Computed values

K3NaAg2SbBi [Pm], Pm order with 52% unlike pairs by DFT-HSE06 (remark: doubtful: a label or description may not fit the structure that was computed) -> energy measured from that of the Pm ordering with an unlike-pair fraction of 48% 1.746 meV/atom